Calculated properties

r2SCAN meta-GGA run on YRu2Al10 in Cmcm finished: Y 4d electron count per atom (filled states) = 2.2, occupied Y 4d band center relative to the Fermi level = -2.52 eV, Ru 4d electron count per atom (filled states) = 7.7, occupied Ru 4d band center relative to the Fermi level = -2.74 eV, Al 3p electron count per atom (filled states) = 2.1, occupied Al 3p band center relative to the Fermi level = -3.97 eV
r²SCAN+U run on Ni3CuK4F12 in I4/mmm finished: F 2p electron count per atom (filled states) = 5.8, centre of gravity of the occupied F 2p states with respect to the top of the valence band = -3.40 eV
r2SCAN meta-GGA run on BiCaSr2O6 in P21/c finished: Bi 6s electron count per atom (filled states) = 0.9, occupied Bi 6s band center relative to the Fermi level = -7.91 eV, Bi 6p electron count per atom (filled states) = 1.1, occupied Bi 6p band center relative to the Fermi level = -3.30 eV, O 2p electron count per atom (filled states) = 5.1, occupied O 2p band center relative to the Fermi level = -1.28 eV
r2SCAN meta-GGA run on Rh2Eu3B2N3 in I4/mmm finished: Eu 5d electron count per atom (filled states) = 1.3, occupied Eu 5d band center relative to the Fermi level = -2.67 eV, Eu 4f electron count per atom (filled states) = 6.6, occupied Eu 4f band center relative to the Fermi level = -0.48 eV, Rh 4d electron count per atom (filled states) = 8.2, occupied Rh 4d band center relative to the Fermi level = -2.64 eV
r²SCAN+rVV10 run on Tl2PbSe2O8 in R-3m finished: Pb 6p electron count per atom (filled states) = 0.8, centre of gravity of the occupied Pb 6p states with respect to the top of the valence band = -3.30 eV, Se 4p electron count per atom (filled states) = 1.4, centre of gravity of the occupied Se 4p states with respect to the top of the valence band = -5.60 eV, O 2p electron count per atom (filled states) = 4.8, centre of gravity of the occupied O 2p states with respect to the top of the valence band = -2.55 eV
r2SCAN meta-GGA run on K3LiPtO4 in C2/c finished: K 3p electron count per atom (filled states) = 5.9, centre of gravity of the occupied K 3p states with respect to the top of the valence band = -13.36 eV, Pt 5d electron count per atom (filled states) = 7.7, centre of gravity of the occupied Pt 5d states with respect to the top of the valence band = -4.24 eV, O 2p electron count per atom (filled states) = 5.1, centre of gravity of the occupied O 2p states with respect to the top of the valence band = -2.69 eV
r2SCAN meta-GGA run on SnAuNa4 in Fmmm finished: Au 5d electron count per atom (filled states) = 9.8, occupied Au 5d band center relative to the Fermi level = -4.44 eV, Sn 5s electron count per atom (filled states) = 1.7, occupied Sn 5s band center relative to the Fermi level = -6.99 eV, Sn 5p electron count per atom (filled states) = 3.6, occupied Sn 5p band center relative to the Fermi level = -1.66 eV
r2SCAN meta-GGA run on AmAg3S3 in R-3 finished: Ag 4d electron count per atom (filled states) = 9.8, occupied Ag 4d band center relative to the Fermi level = -3.96 eV, Am 6d electron count per atom (filled states) = 2.0, Am 5f electron count per atom (filled states) = 6.5, occupied Am 5f band center relative to the Fermi level = -0.70 eV, S 3p electron count per atom (filled states) = 4.7
r2SCAN meta-GGA run on Ga5Ni6Mn in Cmmm finished: Mn 3d electron count per atom (filled states) = 5.6, occupied Mn 3d band center relative to the Fermi level = -3.09 eV, Ni 3d electron count per atom (filled states) = 8.9, occupied Ni 3d band center relative to the Fermi level = -2.18 eV, Ga 4s electron count per atom (filled states) = 1.1, occupied Ga 4s band center relative to the Fermi level = -7.77 eV
r2SCAN meta-GGA run on NaAg(CN)2 in C2/c finished: Ag 4d electron count per atom (filled states) = 9.7, centre of gravity of the occupied Ag 4d states with respect to the top of the valence band = -2.74 eV, C 2p electron count per atom (filled states) = 2.5, centre of gravity of the occupied C 2p states with respect to the top of the valence band = -3.15 eV, N 2p electron count per atom (filled states) = 3.7, centre of gravity of the occupied N 2p states with respect to the top of the valence band = -2.98 eV
r2SCAN meta-GGA run on InPtEu in Pnma finished: In 5s electron count per atom (filled states) = 1.1, occupied In 5s band center relative to the Fermi level = -5.84 eV, In 5p electron count per atom (filled states) = 2.0, occupied In 5p band center relative to the Fermi level = -2.80 eV
r2SCAN meta-GGA run on SrRb2P4O12 in I-4 finished: Rb 4p electron count per atom (filled states) = 6.0, centre of gravity of the occupied Rb 4p states with respect to the top of the valence band = -7.70 eV, P 3p electron count per atom (filled states) = 1.2, centre of gravity of the occupied P 3p states with respect to the top of the valence band = -4.98 eV, O 2p electron count per atom (filled states) = 5.0, centre of gravity of the occupied O 2p states with respect to the top of the valence band = -2.19 eV
r²SCAN+rVV10 run on Ag2HfTe3 in P21/m finished: Ag 4d electron count per atom (filled states) = 9.8, centre of gravity of the occupied Ag 4d states with respect to the top of the valence band = -5.10 eV, Hf 5d electron count per atom (filled states) = 2.9, centre of gravity of the occupied Hf 5d states with respect to the top of the valence band = -3.12 eV, Te 5s electron count per atom (filled states) = 1.8, centre of gravity of the occupied Te 5s states with respect to the top of the valence band = -11.49 eV
r²SCAN+rVV10 run on InTlFr2Cl6 in Fm-3m finished: Cl 3p electron count per atom (filled states) = 5.5, centre of gravity of the occupied Cl 3p states with respect to the top of the valence band = -2.13 eV
r2SCAN meta-GGA run on GaCoMn2N in C2/m finished: Mn 3d electron count per atom (filled states) = 5.6, occupied Mn 3d band center relative to the Fermi level = -2.91 eV, Co 3d electron count per atom (filled states) = 7.8, occupied Co 3d band center relative to the Fermi level = -2.10 eV, Ga 4s electron count per atom (filled states) = 1.4, occupied Ga 4s band center relative to the Fermi level = -7.35 eV
r²SCAN+rVV10 run on ZrSe2S in P21/m finished: Zr 4d electron count per atom (filled states) = 2.8, Se 4p electron count per atom (filled states) = 4.4, centre of gravity of the occupied Se 4p states with respect to the top of the valence band = -2.83 eV, S 3p electron count per atom (filled states) = 4.3, centre of gravity of the occupied S 3p states with respect to the top of the valence band = -3.58 eV
r²SCAN+rVV10 run on C8H5ClN4 in P-1 finished: Cl 3p electron count per atom (filled states) = 5.0, centre of gravity of the occupied Cl 3p states with respect to the top of the valence band = -3.00 eV
r2SCAN meta-GGA run on Cr2LaTlO8 in P4/nnc finished: La 4f electron count per atom (filled states) = 0.2, centre of gravity of the occupied La 4f states with respect to the top of the valence band = -1.91 eV, Cr 3d electron count per atom (filled states) = 3.9, centre of gravity of the occupied Cr 3d states with respect to the top of the valence band = -3.66 eV, O 2p electron count per atom (filled states) = 4.6, centre of gravity of the occupied O 2p states with respect to the top of the valence band = -2.05 eV
r2SCAN meta-GGA run on SrRhTeO6 in P312 finished: Rh 4d electron count per atom (filled states) = 6.9, centre of gravity of the occupied Rh 4d states with respect to the top of the valence band = -3.24 eV, Te 5s electron count per atom (filled states) = 0.8, centre of gravity of the occupied Te 5s states with respect to the top of the valence band = -10.13 eV, Te 5p electron count per atom (filled states) = 1.2, centre of gravity of the occupied Te 5p states with respect to the top of the valence band = -6.24 eV
r2SCAN meta-GGA run on Al4Co25 in I-43m finished: Co 3d electron count per atom (filled states) = 7.8, occupied Co 3d band center relative to the Fermi level = -2.90 eV, Al 3p electron count per atom (filled states) = 2.7, occupied Al 3p band center relative to the Fermi level = -4.41 eV
r2SCAN meta-GGA run on CoFe3Ti4 in Pmmm finished: Ti 3d electron count per atom (filled states) = 2.9, occupied Ti 3d band center relative to the Fermi level = -2.19 eV, Fe 3d electron count per atom (filled states) = 7.0, occupied Fe 3d band center relative to the Fermi level = -1.88 eV, Co 3d electron count per atom (filled states) = 7.8, occupied Co 3d band center relative to the Fermi level = -2.48 eV
r²SCAN+rVV10 run on LaSr4Te5 in I4/mmm finished: La 5d electron count per atom (filled states) = 2.2, La 4f electron count per atom (filled states) = 0.2, occupied La 4f band center relative to the Fermi level = -2.46 eV, Te 5s electron count per atom (filled states) = 1.8, occupied Te 5s band center relative to the Fermi level = -11.93 eV, Te 5p electron count per atom (filled states) = 5.2
r2SCAN meta-GGA run on InNbSb in Fddd finished: Nb 4d electron count per atom (filled states) = 4.4, occupied Nb 4d band center relative to the Fermi level = -1.92 eV, In 5s electron count per atom (filled states) = 1.2, occupied In 5s band center relative to the Fermi level = -5.13 eV, In 5p electron count per atom (filled states) = 1.9, occupied In 5p band center relative to the Fermi level = -2.89 eV
r²SCAN+U run on UTlK2Cl6 in C2/m finished: U 5f electron count per atom (filled states) = 3.2, centre of gravity of the occupied U 5f states with respect to the top of the valence band = -0.18 eV, Cl 3p electron count per atom (filled states) = 5.5, centre of gravity of the occupied Cl 3p states with respect to the top of the valence band = -4.14 eV
r2SCAN meta-GGA run on Co5Ni2Ga in Amm2 finished: Ga 4p electron count per atom (filled states) = 2.8, occupied Ga 4p band center relative to the Fermi level = -4.47 eV
r2SCAN meta-GGA run on Au2PtMg5 in Pbam finished: Pt 5d electron count per atom (filled states) = 9.5, occupied Pt 5d band center relative to the Fermi level = -3.27 eV, Au 5d electron count per atom (filled states) = 9.8, occupied Au 5d band center relative to the Fermi level = -5.13 eV
r²SCAN+rVV10 run on UCs2O2Se2 in C2/m finished: Cs 5p electron count per atom (filled states) = 6.0, centre of gravity of the occupied Cs 5p states with respect to the top of the valence band = -7.44 eV, U 6d electron count per atom (filled states) = 2.3, centre of gravity of the occupied U 6d states with respect to the top of the valence band = -3.70 eV, U 5f electron count per atom (filled states) = 2.7, centre of gravity of the occupied U 5f states with respect to the top of the valence band = -2.22 eV
r²SCAN+rVV10 run on C17H16O3 in Pc finished: C 2p electron count per atom (filled states) = 2.8, centre of gravity of the occupied C 2p states with respect to the top of the valence band = -5.22 eV, H 1s electron count per atom (filled states) = 0.7, centre of gravity of the occupied H 1s states with respect to the top of the valence band = -5.81 eV, O 2p electron count per atom (filled states) = 4.3, centre of gravity of the occupied O 2p states with respect to the top of the valence band = -4.92 eV
r2SCAN meta-GGA run on InRhBa4 in C2/c finished: Ba 5p electron count per atom (filled states) = 6.0, occupied Ba 5p band center relative to the Fermi level = -14.29 eV, Rh 4d electron count per atom (filled states) = 9.0, occupied Rh 4d band center relative to the Fermi level = -1.92 eV, In 5s electron count per atom (filled states) = 1.7, occupied In 5s band center relative to the Fermi level = -4.92 eV
r2SCAN meta-GGA run on CaLa2Ga in Cmcm finished: La 5d electron count per atom (filled states) = 2.3, occupied La 5d band center relative to the Fermi level = -1.05 eV, La 4f electron count per atom (filled states) = 0.1, occupied La 4f band center relative to the Fermi level = -0.71 eV, Ga 4s electron count per atom (filled states) = 1.3, occupied Ga 4s band center relative to the Fermi level = -5.88 eV
r²SCAN+rVV10 run on Hg2AgKCl8 in P-1 finished: K 3p electron count per atom (filled states) = 6.0, centre of gravity of the occupied K 3p states with respect to the top of the valence band = -11.34 eV, Ag 4d electron count per atom (filled states) = 9.3, centre of gravity of the occupied Ag 4d states with respect to the top of the valence band = -3.83 eV, Hg 5d electron count per atom (filled states) = 9.9, centre of gravity of the occupied Hg 5d states with respect to the top of the valence band = -5.29 eV
r2SCAN meta-GGA run on In2Zr4CO in P-3m1 finished: Zr 4d electron count per atom (filled states) = 2.9, occupied Zr 4d band center relative to the Fermi level = -2.48 eV, In 5s electron count per atom (filled states) = 1.2, occupied In 5s band center relative to the Fermi level = -5.55 eV, In 5p electron count per atom (filled states) = 2.2, occupied In 5p band center relative to the Fermi level = -2.62 eV